Q: What does HSE06 ΔSCF on r²SCAN+rVV10 geometries give for a C atom (in a molecule with no bond to the surface; bonded to 3 H and N; one of 2 alike) of intact adsorbed SiMe3(NMe2) on hydroxylated α-Al2O3(0001) slab carrying 15.3 bridging OH groups per square nanometer of surface (adsorbed at an areal density of 0.73/nm²) (remark: its lab check passed, but had no case like this)?
A: The core-level C 1s binding energy (from the vacuum level of the adsorbate-free surface, calibrated to one measured line) is 290.43 eV.

Q: What does PBEsol ΔSCF on r²SCAN+rVV10 geometries give for a C atom (in C4H11GaN2; bonded to 3 H and N; one of 3 alike) of the adsorbed product of the step O-Ga(NMe2)2* + H → O-Ga(NMe2)(NMeCH2)* + H2 (earlier: Ga(NMe2)3 monomer binds at O-H and loses NMe2 as HNMe2) on hydroxylated α-cristobalite SiO2(101) (single silanols, 4.9 OH/nm²) (adsorbed at an areal density of 0.61/nm²) (remark: its lab check passed, but had no case like this; the product may have lower forms)?
A: The core-level C 1s binding energy (from the vacuum level of the adsorbate-free surface, calibrated to one measured line) is 291.47 eV.